crystal  symmetry  case  functional  result
MgFeF6  R-3  +1.6% biaxial strain in the (0001) plane  OFR2  magnetic moment per atom 0.5 μ_B/atom
CuPtTi  P4/nmm  -  HISS  mean density of states in a window of roughly ±0.2 eV centred on EF 0.237 states/eV per atom